Calculated properties

A pair made of an arsenic-on-gallium antisite defect and a gallium-on-arsenic antisite defect (As_Ga–Ga_As) in zincblende GaAs (F-43m) (charge -1, spin 1/2, about C3v symmetry, nucleus: As with 4 Ga at 2.45 to 2.46 Å, 3.93 Å from the atom with the most spin, mean of 6 alike) was studied in PBEsol on HSE06 geometries (remark: this charge is never the stable one; the isotropic part lacks core polarization; in a test radical the isotropic part was over 25% off the all-electron value), where its isotropic hyperfine coupling to arsenic-75 equals 74.4 MHz and its b(⁷⁵As) (anisotropic hf term, A∥ = a + 2b) equals 3.07 MHz.
As on N's site next to Cd on Ga's site in wurtzite GaN (P63mc) (charge 0, spin 1/2, about Cs symmetry, nucleus: As with 3 Ga at 2.27 to 2.28 Å and 1 Cd at 2.47 Å, part of the defect and with the most spin) was studied in r2SCAN on HSE06 geometries (remark: the isotropic part lacks core polarization; in a test radical the isotropic part was over 25% off the all-electron value), where its isotropic hyperfine coupling to arsenic-75 equals 46.0 MHz and its b(⁷⁵As) (anisotropic hf term, A∥ = a + 2b) equals 183 MHz.